Computed values

Task: estimate the RPBE result for a single molybdenum adatom on Cu(111) whose surface layer is a quarter Zn (remark: the same calculation in r2SCAN+rVV10 missed its lab check on metal adatoms; the added element's arrangement is assumed).
Answer: E_ads (vs. isolated atom, negative = bound) -2.020 eV

Task: estimate the DFT-PBEsol result for the band of the symmetric Si-N stretch of N bonded to two C and Si (one mode per cell) at the reacting site after the step O-H* + SiMe2(NMe2)2 → O-SiMe(NMe2)2* + CH4 on α-cristobalite SiO2(101) with 4.9 single silanols per nm² (1.6 nm² cell) (remark: the product may have lower forms).
Answer: ⟨d⟩ of the stretching bonds 1.755 Å

Q: What does r2SCAN on HSE06 geometries give for a C interstitial adjacent to a Sn substitutional (Cᵢ–Sn_Si) in diamond cubic Si in Fd3̄m (charge +1, spin 1/2, about Cs symmetry, nucleus: Si with 1 C at 1.83 Å, 3 Si at 2.33 to 2.65 Å and 1 Sn at 2.70 Å, 1.83 Å from the atom with the most spin) (remark: sensitive to the k-mesh; rough, as it's sensitive to the k-mesh; the isotropic part lacks core polarization)?
A: The ²⁹Si isotropic hyperfine coupling constant is 35.8 MHz and the anisotropic part b of the silicon-29 hyperfine interaction (where A∥ = a + 2b) is -0.94 MHz.

Task: estimate the HSE06 on r2SCAN geometries result for an H atom (neighbours Zn at 1.75 Å (which has 2 O), In at 1.81 Å (4 O); nearest O at 2.74 and 2.81 Å) at an O vacancy holding one H (charge -1; as H on metal; the missing O was bonded to 1 In and 2 Zn; nearest metals Zn at 1.9 Å, In at 2.4 Å, Zn at 2.8 Å, Ga at 3.2 Å and Ga at 3.4 Å) in amorphous InGaZnO4 of low density (5.24 g/cm³) (remark: such values missed their lab check, which had only other elements; a learned potential made the glass; metals trap two of the electrons, and in HSE06 such forms are almost never as stable as charge +1; the sign means little, as η is near 1).
Answer: nuclear quadrupole coupling constant C_Q of ²H 0.041 MHz and asymmetry parameter η of the electric field gradient tensor 0.96

Q: What does HISS give for S replacing N (S_N) in beta-Si₃N₄ in P6₃/m (N site with 3 Si ligands, mean bond length 1.74 Å, net spin moment 1 μB when the charge is -2 and 0 μB when it is -3, metastable geometry at charge -3) (remark: it has rearranged away from the named sites; one charge is never the lowest (negative U); such values missed their lab check)?
A: The Franck–Condon relaxation energy in charge state -2 after a vertical transition from charge state -3 is 1.16 eV, the Huang–Rhys S of the final charge state -2 after a vertical transition at the geometry of charge state -3 is 30, the effective vibrational quantum ħΩ at charge -2 along the generalized coordinate Q between charge states -2 and -3 is 33 meV, the Franck–Condon relaxation energy in charge state -3 after a vertical transition from charge state -2 is 1.11 eV, the Huang–Rhys S of the final charge state -3 after a vertical transition at the geometry of charge state -2 is 23 and the effective vibrational quantum ħΩ at charge -3 along the generalized coordinate Q between charge states -2 and -3 is 42 meV.

Task: estimate the DFT-HSE06 result for vanadium replacing Hf in monoclinic HfO₂ (ground-state configuration in each charge state) (remark: the supercell may bias an open shell's anisotropy; not checked against measurements).
Answer: (0/-1) charge transition level above the VBM at -1.5% hydrostatic volume change 2.515 eV, (0/-1) charge transition level above the VBM at +1.5% hydrostatic volume change 2.416 eV, thermodynamic transition level ε(0/-1) relative to the valence band maximum under -2% biaxial strain in the (001) plane 2.712 eV, thermodynamic transition level ε(0/-1) relative to the valence band maximum under +2% biaxial strain in the (001) plane 2.280 eV, thermodynamic transition level ε(0/-1) relative to the valence band maximum, uniaxial stress along [100] giving -1% strain 2.516 eV and thermodynamic transition level ε(0/-1) relative to the valence band maximum, uniaxial stress along [100] giving +1% strain 2.383 eV

Task: estimate the rev-vdW-DF2//r2SCAN+rVV10 result for C₂H₄ adsorbed on chlorinated rutile TiO₂(110) with 2.6 terminal and 2.6 bridging Cl per nm² (non-dissociative adsorption, θ = 0.87 nm⁻²) (remark: not checked against measurements; depends on the slab's thickness).
Answer: adsorption energy (negative if bound) -0.43 eV

Q: What does CCSD(T)//ωB97X-D3(BJ) give for Ir(CO)(PF₃)(g) dissociating to Ir(CO)(g) and PF₃(g) (remark: not checked against measurements)?
A: The bond dissociation energy D_0 is 1.83 eV.

Q: What does DFT-HSE06 give for Ga on the N site (Ga_N) in alpha-GaN (charge -1, spin 1/2, about Cs symmetry, nucleus: Ga with 3 N at 1.97 to 1.98 Å and 1 Ga at 2.20 Å, 2.2 Å from the atom with the most spin) (remark: the isotropic part lacks core polarization)?
A: The isotropic hyperfine parameter a(⁶⁹Ga) is -46.7 MHz and the axial hyperfine coupling constant b of ⁶⁹Ga (with A∥ = a + 2b) is 4.22 MHz.

Q: What does ωB97X-D3(BJ) give for an intermediate of the gas-phase reaction HfCpCl3 + HOSiH2OSiH2OH → Hf(OSiH2OSiH2OH)Cl3 + CpH (singlet, whose only reacting bonds are the old Hf-C and the old H-O and the new Hf-O and the new H-C; path: direct proton transfer from the second OH; second reactant: a molecular model of a pair of neighbouring silanols; surface modeled: silica)?
A: The separation of the hafnium and oxygen atoms between which the reaction forms a bond is 2.32 Å, the hafnium-oxygen bond order from Mayer analysis for the bond that the reaction forms is 0.34, the separation of the hydrogen and carbon atoms between which the reaction forms a bond is 1.10 Å, the hydrogen-carbon bond order from Mayer analysis for the bond that the reaction forms is 0.91, the separation of the hydrogen and oxygen atoms between which the reaction forms a bond is 3.67 Å and the hydrogen-oxygen bond order from Mayer analysis for the bond that the reaction forms is 0.00.

Task: estimate the PBEsol (partly with r2SCAN force constants) + T-matrix and Boltzmann transport result for O replacing As (O_As) in zinc-blende AlAs (1E20 defects/cm3 of charge +1, O relaxes away from the ideal site, phonon scattering by carriers not included) (remark: the same calculation in r2SCAN missed its lab check on dopants that give free carriers).
Answer: average inverse relaxation time for phonon-defect scattering at 0.5 THz (mass term only) 0.012 ns⁻¹, average inverse relaxation time for phonon-defect scattering at 1 THz (mass term only) 0.20 ns⁻¹, average inverse relaxation time for phonon-defect scattering at 1.5 THz (mass term only) 1.1 ns⁻¹, average inverse relaxation time for phonon-defect scattering at 2 THz (mass term only) 4.3 ns⁻¹, average inverse relaxation time for phonon-defect scattering at 3 THz (mass term only) 35 ns⁻¹ and average inverse relaxation time for phonon-defect scattering at 4 THz (mass term only) 83 ns⁻¹

Q: What does HSE06 on r2SCAN geometries give for an In atom (bonded to 5 O; 3.48 Å from the defect) at an O vacancy (charge +2; the missing O was bonded to 2 Ga and 1 Zn; nearest metals Zn at 2.1 Å, Ga at 2.3 Å, Ga at 2.8 Å, Zn at 3.1 Å and In at 3.1 Å) in amorphous phase of In-Ga-Zn-O with 2:1:2 cation stoichiometry (remark: such values missed their lab check, which had only other elements; a learned potential made the glass)?
A: The ¹¹⁵In quadrupolar coupling constant C_Q is -187 MHz.

Task: estimate the PBE0-D3(BJ)//ωB97X-D3(BJ) result for the reaction ScH₂(OH)(g) + e⁻ → ScH₂(g) + OH⁻(g) (remark: not checked against measurements).
Answer: 0 K thermochemical threshold energy 3.85 eV

Task: estimate the DFT-HSE06 result for a B interstitial (Bᵢ) in monoclinic ZrO₂ (remark: a lower state may be missing; the host's gap may be too narrow; this method missed its lab check).
Answer: (3+/1+) level relative to the valence band maximum 4.02 eV, (3+/1+) level's depth below the conduction band minimum 1.25 eV, (1+/1−) level relative to the valence band maximum 4.80 eV and (1+/1−) level's depth below the conduction band minimum 0.47 eV

Task: estimate the r2SCAN+rVV10 result for a parallel InSe homobilayer undergoing a sliding-induced stacking transition from AbbA BccB to AbbA CaaC (at 8 GPa vertical pressure, sites listed from the bottom up, capitals for anions) (remark: not checked against measurements).
Answer: a (constrained to the monolayer lattice constant aML) 4.005 Å, change in the electrostatic potential step (top vacuum minus bottom vacuum) 0.9 mV, switchable out-of-plane polarization P_2D (half the absolute change in dipole per area) 0.004 pC/m, interlayer slip barrier 108.93 meV per unit cell, energy barrier per unit area for interlayer sliding 7.842 meV Å⁻² and peak interlayer shear stress τ_max 1746 MPa

Task: estimate the HSE06 on r2SCAN geometries result for a Ga atom (bonded to 5 O at 1.87 to 2.18 Å) in amorphous Ga-Zn-O with Ga:Zn = 2:1 (quenched sample no. 2, free of defects) (remark: such values missed their lab check; a learned potential made the glass; the sign means little, as η is near 1).
Answer: quadrupole interaction constant C_Q of the ⁷¹Ga nucleus 14.1 MHz